First-principles data

CuAl2-type diiron boride, double counting: fixed, bands: r2scan, kelvin: 600 by r2SCAN+DMFT at 600 K with a fixed double counting, paramagnetic => DMFT-calculated electronic gap of the paramagnet 0.0 eV, max. long-lived local moment m_z (DMFT, PM phase) 0.93 Bohr magnetons, maximum instantaneous local moment along a single axis (DMFT) 1.96 Bohr magnetons [expt.: Fe2B (I4/mcm): band gap 0 eV (a metal, no gap)]
MgCdSi in Pm by PET-MAD, harmonic, on a structure that the potential relaxed and DFT didn't => MLIP-predicted lowest ω_opt(Γ) (< 0 if imaginary) -14 cm⁻¹, maximum phonon frequency at Γ from a machine-learned interatomic potential (no NAC) 497 cm⁻¹, minimum phonon frequency over cell-doubling q-points with a machine-learned interatomic potential (negative values denote imaginary frequencies) -14 cm⁻¹, MLIP minimum phonon frequency ω_min (negative if imaginary, otherwise 0) -14 cm⁻¹, highest phonon wavenumber calculated with a machine-learning force field 497 cm⁻¹